DFT results

With ωB97X-D3(BJ), we obtain for the gas-phase reaction between AlH(CH₃)₂ and atomic F yielding AlH(CH₂)(CH₃) and HF by abstraction a R_C–H (reacting bond in reactant 1) of 1.11 Å, a Mayer bond index for the C-H bond that reacts in the first reactant of 0.93, a Hirshfeld partial charge on the Al atom of the first reactant of 0.55 e and a Hirshfeld (stockholder) charge on the carbon atom at the site of reaction in the first reactant of -0.32 e.